Calculated properties

Crystal & Symmetry & Case & Functional & Remark & Result \\
\hline
CoCl2(10-14) & - & reaction Co* + Cl* + Hhfac(g) → Co(hfac)* + HCl(g) at a top Co atom (originally bonded to 5 Cl), 1.49 nm² cell & rev-vdW-DF2//r2SCAN+rVV10 & not checked against measurements & reaction energy of the ligand's uptake 0.50 eV \\
amorphous Al2O3 with 7.2 OH per nm² & - & O atom (bonded to C, and to Al of the surface) of intact adsorbed acetic acid, coverage 0.90 per nm² & HSE06 ΔSCF on r2SCAN+rVV10 geometries & not checked against measurements; one small patch, and a learned potential made the glass; the surface is metastable, as it has a lower form & core-level O 1s binding-energy shift (relative to O bonded to C in gaseous AcOH) -0.04 eV \\
NH(CH3)2 adsorbed on clean W(110) & - & associative (non-dissociative) adsorption at 0.88 nm⁻² & r2SCAN+rVV10 & - & deformation energy of the surface 0.14 eV; deformation energy of the adsorbate 0.04 eV; interaction energy of the deformed adsorbate and surface -1.75 eV; nonlocal dispersion term of the adsorption energy -0.37 eV \\
aqueous complex formation ([HfF(OH)(H2O)5]^2+ + HF = [HfF2(H2O)6]^2+) & - & - & PBE0-D3(BJ)/SMD//B3LYP-D4 with 12 explicit outer waters & not checked against measurements, and ωB97M-V/SMD's mean absolute error on binding constants is 1.8 log units & log10 of the equilibrium constant at 25 °C 0.8 \\
gaseous GeH2(AsH3)⁺ & - & doublet, cation of: (arsine)dihydridogermanium & ωB97X-D3(BJ) & - & Hirshfeld charge on the Ge atom 0.38 e; Hirshfeld charge on each lone H on the central Ge 0.01 e; Hirshfeld charge on the arsine ligand 0.60 e; Hirshfeld spin population on the Ge atom 0.78; Hirshfeld spin population on each lone H on the central Ge 0.06; Hirshfeld spin population on the arsine ligand 0.10 \\
gaseous ZnMeCl & - & - & PBE0-D3(BJ) & - & dipole moment 2.52 D; HOMO energy -8.65 eV; calculated HOMO-LUMO gap 7.90 eV; zero-point energy 96.6 kJ/mol; standard entropy at 298 K 289 J/(mol K); harmonic wavenumber of the strongest infrared band 718 cm-1 \\
reaction in which aqueous F⁻ cleaves the Ge-H bond of GeF3-H & - & 3 additional explicit water molecules, 1 M etchant, associative mechanism & ωB97M-V/SMD//B3LYP-D4 & this method missed its lab check; the change with temperature is unreliable; ωB97M-V's barriers for Ge and SiGe are far above those from measured etch rates & Gibbs energy barrier at 80 °C (largest rise from the reactants or any minimum reached first, even off the path) 96.7 kJ/mol; log10 of the Eyring rate per bond in s⁻¹ (80 °C, 1 mol/L of etchant) -1.4 \\
amorphous SiO2 with a surface OH density of 4.1 nm⁻² & - & C atom (in C12H34N4Zr; bonded to 3 H and C; 5.1 Å above the adsorbate-free surface's top heavy atom) of reacted Zr(NEtMe)4 (turned into C12H34N4Zr (with H2 from the slab, on O)), coverage 0.69 × 10¹⁴ cm⁻² & r2SCAN+rVV10 & one small patch, and a learned potential made the glass; the surface is metastable, as it has a lower form; other products may be lower & bond length C-H 1.09 Å; bond length C-C 1.52 Å \\
amorphous-phase InGaZnO4 & - & Zn atom (neighbours O at 1.89, 2.06, 2.07, 2.07 and 2.31 Å; nearest metal In at 2.98 Å; 3.09 Å from the defect) at interstitial H (charge +1; as a hydroxyl; nearest metals Zn at 2.3 Å, In at 2.5 Å, Zn at 2.6 Å, Ga at 2.6 Å and Zn at 2.8 Å) & HSE06 on r2SCAN geometries & such values missed their lab check; a learned potential made the glass & quadrupole coupling C_Q of ⁶⁷Zn -17.6 MHz; field-gradient asymmetry η 0.29 \\
O-terminated TiN(111) (1 ML of O on the sites of the next N layer, with H on one third of the O atoms) & - & intact adsorbed AlMe3, coverage 1.08 × 10¹⁴ cm⁻² & r2SCAN on r2SCAN+rVV10 geometries & an idealized termination & work function with the adsorbate 4.53 eV \\
amorphous organosilicate dielectric (SiCOH) containing one -CH3 group per silicon atom (simulated as Si22C22O33H66) & - & reaction Si-O + HBr → Si-Br + H-O of one molecule with one Si-O bond, at one 1.64 Å bond picked for a low transition state, with the attacked Si bonded to O at 1.62, O at 1.64, O at 1.65 and C at 1.84 Å, and the leaving O to 2 Si at an angle of 127° to the bond, before the molecule comes & r2SCAN+rVV10 & the glass is a bond-switching model & Bader charge of the attacked Si 3.14 e; Bader charge of the leaving O -1.64 e \\
cubic C & Fd-3m & substitutional erbium impurity, 1E20 defects/cc, defect charge -1, free-carrier scattering off & PBEsol (partly with r2SCAN force constants) + T-matrix and Boltzmann transport & the same calculation in r2SCAN missed its lab check on dopants that give free carriers; from a small supercell, whose images affect the defect strongly & mean phonon-defect scattering rate from the mass change alone (4 THz) 21 ns⁻¹; mean phonon-defect scattering rate from the mass change alone (6 THz) 1100 ns⁻¹; mean phonon-defect scattering rate from the mass change alone (8 THz) 270 ns⁻¹; mean phonon-defect scattering rate from the mass change alone (12 THz) 75 ns⁻¹; mean phonon-defect scattering rate from the mass change alone (16 THz) 55 ns⁻¹; mean phonon-defect scattering rate from the mass change alone (24 THz) 80 ns⁻¹ \\
a regular Ge-Ge bond near the interface of nitrided GeO2 on Ge(001) & - & 1.1 Å into the Ge from interface 2, total charge 0, reaction: among the atoms of Ge-Ge + H2O, a step that breaks Ge-Ge and O-H and forms Ge-H and Ge-H & HISS & one path at one site in one model; a more direct path may be much lower; not checked against measurements & energy of the transition state relative to the neutral site alone and H2O in the gas 2.66 eV \\
amorphous In-Ga-Zn-O (In:Ga:Zn = 4:1:1) & - & In atom (bonded to 6 O; to 5 O without the defect; 3.91 Å from the defect) at interstitial H (charge -1; as H on metal; nearest metals In at 1.8 Å, In at 2.0 Å, In at 2.4 Å, In at 3.2 Å and In at 3.6 Å) & HSE06 on r2SCAN geometries & such values missed their lab check, which had only other elements; a learned potential made the glass; the structure isn't a minimum in HSE06; usually not the lowest form at this charge; includes a lasting rearrangement of the glass & quadrupole coupling C_Q of ¹¹⁵In -219 MHz \\
one tin atom incorporated on the iridium sublattice of IrSi at 3.5 Å below the silicon-terminated (011) face & - & indexed with b < a < c & rev-vdW-DF2 & this method missed its lab check on pure metals; a whole plane shifted sideways, so it may depend on the slab's size; metastable, as a structure with a displaced host atom lies lower & substitution energy (Sn taken from solid α-Sn, Ir returned to solid Ir) 2.02 eV \\
Ti at the Σ19 (331)[1-10] symmetric tilt grain boundary in fcc Cu & - & substituting on the most compressed Cu site, one solute atom per 1.11 nm² & DFT (r2SCAN) & this method missed its lab check & segregation energy from a substitutional site in bulk Cu (negative if bound) 0.12 eV \\
amorphous In-Ga-Zn-O (In:Ga:Zn = 4:2:3) & - & O atom (neighbours In at 2.12 Å (which has 5 O), In at 2.16 Å (6 O), In at 2.25 Å (6 O), In at 2.37 Å (6 O)), quenched, defect-free, sample ID 1, 1 eV broadening applied, energy calibrant: measured ZnO peak & LAK with a full core hole on r2SCAN geometries & not checked against measurements; a learned potential made the glass & peak cross-section of the O K-edge absorption (1st of 2 peaks) 1.10 Mb; peak cross-section of the O K-edge absorption (2nd of 2 peaks) 0.70 Mb \\
S_Si substitutional defect at the coincidence-site-lattice interface of Si-terminated CoSi2(111) and Ti(0001) & - & one solute per 0.86 nm² of interface, lattice-matched at 7:12 surface cells with a 10.9° twist, mismatch strain of -2.2% and -2.2% taken up by Ti & DFT (r2SCAN) & not checked against measurements; an idealized interface, with no sites tried inside the Ti; the partner has distorted; the host has moments that may be an artifact; the interface was relaxed in a higher electronic state & segregation energy from a substitutional site in bulk CoSi2 (negative if bound) (most stable site) -1.77 eV \\
β-Si3N4(0001) slab capped with 6.0 NH2/nm² and 6.0 NH/nm² & - & etch step (*N)2(*NH)SiCl + HF(g) + H2O(g) → (*N)2(*NH)SiF + HCl(g) + H2O(g) (HF replacing Cl, with H2O as the proton's relay), lateral cell size: 1.50 nm² & HSE06-D3(BJ)//r2SCAN+rVV10 with a ωB97M-V cluster correction & not checked against measurements & co-adsorption energy of both molecules before reaction (negative if bound) -1.05 eV; reaction energy (from the separated reactants to the separated products) -0.47 eV; reaction energy (from the separated reactants to the adsorbed products, before desorption) -1.19 eV; desorption energy of both gaseous products 0.72 eV \\
the gas-phase ion-pair formation e⁻ + GeH2(NMe2)2 → GeH2(NMe2)⁺ + NMe2⁻ + e⁻ & - & - & PBE0-D3(BJ)//ωB97X-D3(BJ) & not checked against measurements & thermochemical threshold energy at 0 K 8.92 eV \\
zinc blende CdS & F-43m & ruthenium in an interstitial position & r2SCAN with HSE06 band edges & a lower state may be missing; less sure for a partly filled d or f shell & transition level above valence band (+2/+1) 0.99 eV; transition level below conduction band (+2/+1) 1.11 eV; transition level above valence band (+1/0) 1.88 eV; transition level below conduction band (+1/0) 0.23 eV \\
gaseous BaCl2 & - & name: barium dichloride & r2SCAN-D4//ωB97X-D3(BJ) & not checked against measurements & vertical ionization energy 9.34 eV; adiabatic ionization energy 8.69 eV; vertical electron affinity 0.83 eV; adiabatic electron affinity 0.94 eV; anion vertical detachment energy 0.97 eV \\
an isolated pair of neutral N and Pd atoms & - & lowest electronic state found, relative to the separate atoms & scalar-relativistic ωB97M-V & not checked against measurements & interaction energy (0.15 Å apart) 10555.8 eV; interaction energy (0.2 Å apart) 6187.4 eV; interaction energy (0.25 Å apart) 3870.1 eV; interaction energy (0.3 Å apart) 2524.9 eV; interaction energy (0.35 Å apart) 1718.2 eV; interaction energy (0.4 Å apart) 1216.7 eV \\
polar orthorhombic (Pca21) HfO2 with Sr on 3.12% of the cation sites and compensating vacancies on 1.56% of the O sites & - & (111) film at +1% biaxial strain, one quasi-random Hf31SrO63 cell & DFT (r2SCAN) & not checked against measurements & mean static permittivity (at fixed strain) 22.8; static permittivity normal to the film (at fixed strain) 22.2; mean optical permittivity 4.65; static permittivity along the long axis a (at fixed strain) 20.2; static permittivity along b (at fixed strain) 24.3; static permittivity along the polar axis c (at fixed strain) 24.0 \\
MoP & P-6m2 & free-standing 0.59 nm diameter [0001] nanowire, 6 atoms per repeat, as Mo3P3, 300 K, current along the wire & RPBE on rescaled r2SCAN geometries & not checked against measurements; very sensitive to the Fermi level & ballistic conductance (Fermi level shifted by -0.2 eV) 1.00 G₀; ballistic conductance (Fermi level shifted by -0.1 eV) 1.00 G₀; ballistic conductance (Fermi level shifted by +0.1 eV) 2.15 G₀; ballistic conductance (Fermi level shifted by +0.2 eV) 2.32 G₀ \\
conversion of adsorbed RuCl2(CO)3 and adsorbed AlCl2 into adsorbed RuCl(CO)3 and adsorbed AlCl3 on Al-terminated RuAl(100) & - & - & RPBE//rev-vdW-DF2 & no saddle, as the path falls straight to the products & energy of the proposed path's top above the separately adsorbed reactants 0.27 eV \\
vacant O site near the boundary between non-crystalline SiO2 and non-crystalline InGaZnO4 & - & 5.6 Å from interface 2 in a-SiO2, coordinated by 2 Si & hybrid DFT (HSE06) & one site in one model; a metastable level; this method missed its lab check & transition level above valence band of amorphous InGaZnO4 (+1/0) 0.64 eV; transition level below conduction band of amorphous InGaZnO4 (+1/0) 1.98 eV; transition level above valence band of amorphous SiO2 (+1/0) 1.43 eV; transition level below conduction band of amorphous SiO2 (+1/0) 6.05 eV \\
gaseous Ru(OAc)2⁺ & - & quartet, cation of: bis(acetato)ruthenium & PBE0-D3(BJ)//ωB97X-D3(BJ) & - & electronic energy of the doublet relative to the quartet 0.36 eV \\
Ru(acac)2(CO)2 adsorbed on Ru(0001) precovered with 5.7 NH per nm² & - & 1.59 nm² cell, acac: acetylacetonate & rev-vdW-DF2 & - & longest Ru-C bond length within the adsorbate 2.11 Å \\
the gas-phase dissociative ionization e⁻ + Mo(CO)(PH3) → Mo(CO)⁺ + PH3 + 2 e⁻ & - & - & ωB97M-V//ωB97X-D3(BJ) & not checked against measurements; a ground state's spin is unsure; the neutral has a lower form & thermochemical threshold energy at 0 K 7.15 eV \\
the reaction CH3C(CH3)O* → CH3C(CH2)O* + H* on Mo(110) & - & - & rev-vdW-DF2 & not checked against measurements & reaction energy (each species adsorbed separately) -0.67 eV \\
cubic Si & Fd-3m & primary Si recoil, 144-atom simulation box at 0 K, 4 bonded Si neighbours, knock-on along [0.69 1 -0.38] at 54° to the direction towards one of them, Si atom 4.3 Å forward along the recoil axis and 1.2 Å off it & r2SCAN molecular dynamics & - & greatest kinetic energy of any other atom (after a recoil of 6.91 eV) 2.2 eV; greatest kinetic energy of any other atom (after a recoil of 8.29 eV) 2.2 eV; greatest kinetic energy of any other atom (after a recoil of 9.95 eV) 3.1 eV; greatest kinetic energy of any other atom (after a recoil of 10.9 eV) 4.3 eV; greatest kinetic energy of any other atom (after a recoil of 11.9 eV) 0.7 eV \\